DFT results

Crystal & Symmetry & Case & Functional & Result \\
\hline
Hf2MgN & Cmcm & - & hybrid DFT (HSE06) & DOS within ~0.2 eV of EF 0.374 states/eV per atom \\
MoNiSi2 & P4/nmm & on the lattice of TiNiSi2 & DFT (r2SCAN) & DOS within ~0.2 eV of EF 0.287 states/eV per atom \\
BaAuIn3 & I4mm & - & r2SCAN+rVV10 & DOS within ~0.2 eV of EF 0.370 states/eV per atom \\
La2Pd2PSbO2 & P4mm & lattice fixed to that of La2Pd2PAsO2 & hybrid DFT (HSE06) & DOS within ~0.2 eV of EF 0.302 states/eV per atom \\
MnPtCoNi5 & P4/mmm & - & DFT-LDA & DOS within ~0.2 eV of EF 1.557 states/eV per atom; spin polarisation in the vicinity of the Fermi level -27.30 %; largest on-site spin moment 2.993 μB \\
Ca2Cu3Sb & R-3m & - & hybrid DFT (HSE06) & DOS within ~0.2 eV of EF 0.429 states/eV per atom \\
HfGeS2 & R-3m & lattice fixed to that of HfSnS2 & HISS & DOS within ~0.2 eV of EF 0.388 states/eV per atom; average Fermi velocity 7.330 10⁵ m/s \\
A15 Mo3Sn & Pm-3n & -1.6% isotropic strain within the (110) plane & r2SCAN+SOC & DOS within ~0.2 eV of EF 0.556 states/eV per atom; strain energy 10.87 meV atom⁻¹; mean in-plane stress σ∥ (positive = tensile) -6.705 GPa \\